We ran DFT-r2SCAN on monoclinic Y2ScAg6 (C2/m) and found that its formation enthalpy is -0.23 eV atom⁻¹.

When triclinic C17H10F4N2 (P-1) is calculated with r²SCAN+rVV10, the formation enthalpy is -0.27 eV atom⁻¹.

We ran DFT-r2SCAN on triclinic Mn3Fe9C4 (P1) and found that its formation enthalpy is 0.13 eV atom⁻¹.

We ran r²SCAN+rVV10 on Ca2HgUS6 (R3) and found that its formation enthalpy is -1.47 eV atom⁻¹.

When monoclinic Pb2PuCl8 (C2/m) is calculated with r²SCAN+rVV10, the formation enthalpy is -1.73 eV atom⁻¹.

When K2NdTmS4 (P2/m) is calculated with r²SCAN+rVV10, the formation enthalpy is -2.17 eV atom⁻¹.

We ran DFT-r2SCAN on Ba8Sr (Cmcm) and found that its formation enthalpy is -0.07 eV atom⁻¹.

We ran DFT-r2SCAN on rhombohedral Na5HF4 (R-3m) and found that its formation enthalpy is -2.42 eV atom⁻¹.

We ran r²SCAN+rVV10 on Na4SrAs2 (R-3m) and found that its formation enthalpy is -0.73 eV atom⁻¹.

When monoclinic ordered Ba1.5Ca0.5Au (C2/m) is calculated with DFT-r2SCAN, the formation enthalpy is -0.56 eV atom⁻¹.

We ran DFT-r2SCAN on tetragonal La2Ni4AgGe3 (P-4m2) and found that its formation enthalpy is -0.55 eV atom⁻¹.

We ran DFT-r2SCAN on monoclinic Nb3CrMn8 (Cm) and found that its formation enthalpy is 0.06 eV atom⁻¹.

When La2RhAu3Ga4 (P-4m2) is calculated with DFT-r2SCAN, the formation enthalpy is -0.77 eV atom⁻¹.

When tetragonal strontium dichromate (P4_2/nmc) is calculated with DFT-r2SCAN, the formation enthalpy is -2.21 eV atom⁻¹.

When Ag2MnF6 (C2/m) is calculated with r²SCAN+U, the formation enthalpy is -2.01 eV atom⁻¹.

We ran r²SCAN+rVV10 on RbHf2Br9 (P2/c) and found that its formation enthalpy is -1.68 eV atom⁻¹.